Computed values

monolayer MoS2 on a polar monolayer of CuInP2Se6, 2×2 on 1×1 cells, the polar layer strained to fit, the polar layer's dipole away from MoS2, which lies on its side without the Cu; rev-vdW-DF2 (remark: not checked against measurements); interlayer binding energy E_b: 17.70 meV Å⁻²; interlayer distance between facing atomic planes: 3.330 angstrom; ΔV (vacuum above minus vacuum below): -0.437 V
5-layer stack of BN in Ab Ca Ac Ca Ac stacking, site letters run upward through the stack, cations lowercase and anions uppercase; r2SCAN+rVV10 (remark: not checked against measurements); binding energy per pair of adjacent layers: 21.41 meV Å⁻²; out-of-plane potential difference (top minus bottom, in vacuum): -120.8 mV; 2D polarization P_z (+z upward, normal to the layers): -1.070 pC/m
sliding vdW homobilayer of GaSe (0° twist, initial stacking AbbA BccB, final stacking AbbA CaaC), site letters run upward through the stack, cations lowercase and anions uppercase; optB86b-vdW (remark: not checked against measurements; sensitive to the choice of valence shells); interlayer binding energy E_b: 18.64 meV Å⁻²; energy barrier to lateral sliding of the layers: 14.69 meV per unit cell; sliding barrier per area ΔE/A: 1.192 meV Å⁻²; maximum lateral force per unit area during interlayer sliding: 276 MPa
multilayer WS2 (N = 4) in the AbA–CaC–AbA–BaB stacking arrangement, site letters run upward through the stack, cations lowercase and anions uppercase; r2SCAN+rVV10 (remark: not checked against measurements); binding energy per pair of adjacent layers: 22.34 meV Å⁻²; out-of-plane potential difference (top minus bottom, in vacuum): -0.9 mV; 2D polarization P_z (+z upward, normal to the layers): -0.008 pC/m
bilayer of α-In2Se3-type Ga2S3 (fourfold side up) on α-In2Se3-type Ga2S3 (fourfold side down) sliding from AbBcA BaCcB to AbBcA CbAaC stacking, site letters run upward through the stack, cations lowercase and anions uppercase; optB86b-vdW (remark: not checked against measurements; sensitive to the choice of valence shells); interlayer binding energy E_b: 20.20 meV Å⁻²; maximum lateral force per unit area during interlayer sliding: 337 MPa
3-layer stack of α-In2Se3 (fourfold side down) in AbBcA CbBaC AbBcA stacking, site letters run upward through the stack, cations lowercase and anions uppercase; DFT-LDA (remark: not checked against measurements; rough, as the gap is nearly or fully closed; the LDA lacks long-range dispersion); binding energy per pair of adjacent layers: 12.22 meV Å⁻²
0°-aligned MoSe2 bilayer undergoing interlayer slip from AbA-BcB to AbA-CaC stacking, biaxial strain ε = -4%, site order: bottom to top, uppercase = anion; rev-vdW-DF2 (remark: not checked against measurements; sensitive to the choice of valence shells); interlayer binding energy E_b: 22.99 meV Å⁻²; energy barrier to lateral sliding of the layers: 14.15 meV per unit cell; sliding barrier per area ΔE/A: 1.634 meV Å⁻²; maximum lateral force per unit area during interlayer sliding: 453 MPa
monolayer ZrSe2 on a polar monolayer of α-In2Se3-type In2S3, 1×1 on 1×1 cells, the polar layer strained to fit, the polar layer's dipole towards ZrSe2, which lies on its fourfold side; rev-vdW-DF2 (remark: not checked against measurements); interlayer binding energy E_b: 18.30 meV Å⁻²; interlayer distance between facing atomic planes: 2.960 angstrom
vertical heterostructure of one PtS2 monolayer on one polar α-In2Se3-type Ga2S3 monolayer, 1×1/1×1 interface, polar sheet strained to commensurability, its P toward PtS2, contact on its CN = 4 side; rev-vdW-DF2 (remark: not checked against measurements); interlayer binding energy E_b: 17.90 meV Å⁻²; interlayer distance between facing atomic planes: 2.950 angstrom; ΔV (vacuum above minus vacuum below): 1.208 V
bilayer of WSSe (S-W-Se from the bottom) on MoSe2 sliding from AbA BaB to AbA CbC stacking, sites labeled bottom to top, uppercase for anions and lowercase for cations, strained to the same lattice parameter; DFT-LDA (remark: not checked against measurements; the LDA lacks long-range dispersion); interlayer binding energy for AbA BaB stacking: 13.16 meV Å⁻²
0°-aligned MoS2 bilayer undergoing interlayer slip from AbA-BcB to AbA-CaC stacking, site letters run upward through the stack, cations lowercase and anions uppercase; r2SCAN+rVV10 (remark: not checked against measurements); interlayer binding energy E_b: 21.47 meV Å⁻²; energy barrier to lateral sliding of the layers: 14.51 meV per unit cell; sliding barrier per area ΔE/A: 1.666 meV Å⁻²; maximum lateral force per unit area during interlayer sliding: 461 MPa; C11 (2D, monolayer): 144.5 N/m; C12 (2D, monolayer): 36.0 N/m
vertical heterostructure of one HfSe2 monolayer on one polar α-In2Se3-type Ga2Se3 monolayer, 1×1/1×1 interface, polar sheet strained to commensurability, its P toward HfSe2, contact on its CN = 4 side; rev-vdW-DF2 (remark: not checked against measurements; rough, as the gap is nearly or fully closed); interlayer binding energy E_b: 18.69 meV Å⁻²; interlayer distance between facing atomic planes: 3.070 angstrom
parallel bilayer of SnS2 on H-MoTe2 sliding from AbA BcA to AbA CaB stacking, sites labeled bottom to top, uppercase for anions and lowercase for cations, strained to the same lattice parameter; DFT-LDA (remark: not checked against measurements; rough, as the gap is nearly or fully closed; the LDA lacks long-range dispersion); interlayer binding energy (in AbA BcA stacking): 14.43 meV/Å²
3-layer stack of MoSi2N4 in AbBcBbA BcCaCcB AbBcBbA stacking, site letters run upward through the stack, cations lowercase and anions uppercase; r2SCAN+rVV10 (remark: not checked against measurements); binding energy per pair of adjacent layers: 26.75 meV Å⁻²; out-of-plane potential difference (top minus bottom, in vacuum): 0.0 mV; 2D polarization P_z (+z upward, normal to the layers): 0.000 pC/m
sliding vdW homobilayer of InSe (0° twist, initial stacking AbbA BccB, final stacking AbbA CaaC), site letters run upward through the stack, cations lowercase and anions uppercase; optB86b-vdW (remark: not checked against measurements; sensitive to the choice of valence shells); interlayer binding energy E_b: 18.80 meV Å⁻²; energy barrier to lateral sliding of the layers: 20.05 meV per unit cell; sliding barrier per area ΔE/A: 1.432 meV Å⁻²; maximum lateral force per unit area during interlayer sliding: 309 MPa
GaS monolayer on a polar CuInP2S6 monolayer, √3×√3 GaS on the Cu-free side of the 1×1 polar layer, rotated 30°, polar layer strained to match and polarized away from the interface; r2SCAN+rVV10 (remark: not checked against measurements); interlayer binding energy E_b: 14.94 meV Å⁻²; interlayer distance between facing atomic planes: 3.220 angstrom; ΔV (vacuum above minus vacuum below): -0.489 V; interlayer electron transfer (polar layer → GaS): 0.23 ×10¹² cm⁻²